Computed values

[MACE-MPA-0 (machine-learned potential)] MoTaNb2P4 (space group P-6m2, No. 187) (remark: without LO-TO splitting): highest Γ-point phonon frequency = 287 cm-1
[PBE] ordered Sn0.5Ge0.5O2 (space group Cmmm, No. 65), shear strain of +0.75% between the [100] and [001] directions (remark: without LO-TO splitting): highest Γ-point phonon frequency = 728 cm-1
[PET-OMat-S (machine-learned potential)] MgIr3N (space group Pm-3m, No. 221) (remark: without LO-TO splitting): highest Γ-point phonon frequency = 262 cm-1
[PET-OMAD-S+D3(BJ) (machine-learned potential)] GaIn2AsSb2 (space group Imm2) (remark: without LO-TO splitting): highest Γ-point phonon frequency = 230 cm-1
[CHGNet 0.3.0 (machine-learned potential)] ordered Hf0.5Ti0.5O2 (space group P-4m2, No. 115) (remark: without LO-TO splitting): highest Γ-point phonon frequency = 635 cm-1
[PBE] tetragonal CaO2 (remark: without LO-TO splitting): highest Γ-point phonon frequency = 866 cm-1
[PET-MAD-S 1.6 (machine-learned potential)] Sn5C3 (space group P-43m) (remark: without LO-TO splitting): highest Γ-point phonon frequency = 501 cm-1
[PBEsol] TaAlO4 (space group C2/m, No. 12) (remark: without LO-TO splitting): highest Γ-point phonon frequency = 943 cm-1